Computed values

formula & symmetry & case & functional & remark & result & measured \\
\hline
Hg1 Sc2 Se4 & #111 & constrained to the HgGa$_{2}$Se$_{4}$ lattice & B1WC & - & calculated E$_{g}$^dir 1.860 eV & - \\
Mg2RuGa3 & R-3m & - & DFT (LDA) & - & formation energy from the elements -0.32 eV/atom & - \\
NiAs-type PtSn & P6$_{3}$/mmc & -0.8% biaxial strain in the (11-20) plane & PET-OMAD-S (machine-learned potential) & - & strain energy 1.517 meV per atom; half-trace of the in-plane stress tensor (compression negative) -1.532 GPa & - \\
ordered Mg$_{0.75}$Hg$_{0.25}$Te & P$\bar{4}$3m & +3% uniaxial strain along [001] & DD-RSH-CAM & - & calculated E$_{g}$^dir 2.254 eV & - \\
Nb$_{3}$RuCN$_{3}$ & Pm & - & optPBE-vdW & - & formation energy from the elements -0.70 eV/atom & - \\
TaZn3 & P-6m2 & - & DFT-PBEsol & - & lowest zone-center optical phonon frequency (negative if imaginary) 73.19 cm-1; phonon contribution to the basal-plane electrical resistivity at 300 K 23.06 uOhm cm; phonon-limited electrical resistivity ρ$_{c}$ at 300 K 54.89 uOhm cm; dimensionless electron–phonon coupling λ$_{el}$-ph 1.012; electron mean free path λ (300 K) 4.626 nm & - \\
CsCaP & P4/nmm & - & DFT (r2SCAN) & without LO-TO splitting & maximum zone-center phonon frequency (no LO-TO splitting) 244 cm-1 & - \\
Ti3Mo5 & P4mm & - & hybrid DFT (HSE06) & doubtful & DOS within ~0.2 eV of E$_{F}$ 0.697 states/eV per atom & - \\
SnPb$_{2}$O$_{4}$ & P1 & - & hybrid DFT (HSE06) & doubtful: it includes the strain energy of another functional's geometry & mixing enthalpy with respect to P21/c Sn$_{3}$O$_{4}$ and P21/c Pb$_{3}$O$_{4}$ -58.13 meV per atom & - \\
CaSi$_{2}$O$_{5}$ & C2/c & on the lattice of CaGe2O5 & DFT-PBEsol & - & static dielectric constant ε$_{0}$ 14.1 & - \\
BaSr$_{3}$SbBr$_{5}$ & Imm2 & -0.8% biaxial strain in the (010) plane & DFT (r2SCAN) & - & unit-cell parameter a 4.745 Å; b lattice parameter 8.721 Å; unit-cell edge length c 18.04 Å; theoretical density 4.101 g/cm³; average nearest-neighbor distance 3.142 Å; d$_{min}$(Sb–first shell) 3.223 Å & - \\
ScInSe$_{3}$ & P2$_{1}$/m & - & rev-vdW-DF2 & - & electron effective mass m* 0.20 m_e & - \\
Bi2SO6 & Ccce & - & r2SCAN+D4 & - & formation energy from the elements -1.51 eV/atom & - \\
LiBaSH & P4/nmm & - & DFT (LDA) & - & electron effective mass m* 0.40 m_e & - \\
LaPd$_{4}$Cu & Cmmm & - & optB88-vdW & doubtful: it includes the strain energy of another functional's geometry & formation energy from the elements -0.60 eV/atom & - \\
Ba$_{2}$SrMn$_{2}$O$_{8}$ & R$\bar{3}$m & +1.5% biaxial strain in the (0001) plane & HSE12 & - & highest spin moment of any atom 1.667 μ_B; strain energy 2.734 meV per atom; half-trace of the in-plane stress tensor (compression negative) 1.901 GPa & - \\
Sc$_{3}$Se$_{2}$S & Immm & +2% uniaxial strain along [001], other dimensions held & SevenNet-0 (machine-learned potential) & without LO-TO splitting & maximum zone-center phonon frequency (no LO-TO splitting) 248 cm-1 & - \\
Ti5Cu & Cmmm & - & hybrid DFT (HSE06) & - & atomic volume 16.3 Å³ per atom & - \\
In$_{2}$Al$_{5}$P$_{3}$As$_{4}$ & R3m & -1.5% uniaxial strain along [0001] & GFN1-xTB (tight binding) & - & atomic volume 22.6 Å³ per atom & - \\
rock-salt SbAl & Fm-3m & - & DFT-PBEsol & - & calculated E$_{g}$ 0.00 eV & SbAl (zincblende, F-43m): band gap 1.63 eV \\
Al$_{4}$P$_{2}$AsSb & R3m & - & DFT (LDA) & - & formation energy from the elements -0.40 eV/atom & - \\
Sr$_{2}$BiCl & R$\bar{3}$m & - & BEEF-vdW & - & stiffness matrix element C13 13.23 GPa; stiffness matrix element C33 21.50 GPa; stiffness matrix element C44 11.49 GPa; Poisson's ratio (Voigt–Reuss–Hill average) 0.291; longitudinal sound velocity v$_{l}$ (polycrystalline) 2.656 km/s; polycrystalline transverse sound velocity 1.441 km/s & - \\
RuCo2Ag & P3m1 & at 9 GPa & OFR2 & - & DOS within ~0.2 eV of E$_{F}$ 0.851 states/eV per atom; Fermi velocity averaged over the Fermi surface 3.345 10⁵ m/s; spin polarization near the Fermi level -7.09 %; highest spin moment of any atom 1.717 μ_B & - \\
SiGe3 & R-3m & - & hybrid DFT (HSE06) & - & atomic volume 22.2 Å³ per atom & - \\
Cd$_{2}$AgGaTe$_{4}$ & I$\bar{4}$2m & - & PET-OMAD-S (machine-learned potential) & - & formation energy from the elements -0.29 eV/atom & - \\
ScPdAgZn & F$\bar{4}$3m & - & mBEEF & - & atomic volume 16.7 Å³ per atom & - \\
SrTiPt2Ga & I-4m2 & -1.5% biaxial strain in the (001) plane & DFT (LDA) & - & atomic volume 18.9 Å³ per atom & - \\
LaCuHfS$_{4}$ & Imma & - & DFT (r2SCAN) & - & electron effective mass m* 0.30 m_e & - \\
BaRu$_{2}$S$_{4}$O$_{2}$ & C2 & - & MACE-MPA-0 (machine-learned potential) & doubtful: it relaxed to a cell whose proportions differ from the given one's by over 8% & lowest zone-center optical phonon frequency (negative if imaginary) 34.11 cm-1 & - \\
yttrium digermanate & C2/m & +1% biaxial strain in the (001) plane & hybrid DFT (HSE06) & - & lowest zone-center optical phonon frequency (negative if imaginary) 59.98 cm-1 & - \\
MgLa$_{3}$O & Pm$\bar{3}$m & - & vdW-DF3-opt2 & without LO-TO splitting & maximum zone-center phonon frequency (no LO-TO splitting) 336 cm-1 & - \\
SmRh$_{3}$C & Pm$\bar{3}$m & - & PBEsol+DMFT & 4f levels left out & calculated E$_{g}$ 0.00 eV & - \\